First-principles data

Within the study of adsorption in HSE06 (starting from r²SCAN's structures), the (100) face of S1 Zr2 in Pnnm is found to have an adsorption energy E_ads of H at the HSE06 level of -1.50 eV.
The (150) surface of LaYPd4 in Cmcm was studied in the study of adsorption in HSE06 (starting from r²SCAN's structures), where its adsorption energy E_ads of H at the HSE06 level equals -0.878 eV, its energy of adsorption of CO from the Heyd–Scuseria–Ernzerhof (HSE06) functional equals -1.48 eV and its HSE06-calculated ΔE_H* − ΔE_CO* equals 0.61 eV.
The (100) face of Al1 Ba1 In1 Te4 in P4/nbm was studied in the study of adsorption in HSE06 (starting from r²SCAN's structures), where its adsorption energy E_ads of H at the HSE06 level equals 1.36 eV.